Computed values

C₄H₁₄F₆N₂O₆P₂U₂ (P2₁/c) by r2SCAN+rVV10 => bulk modulus K 45 GPa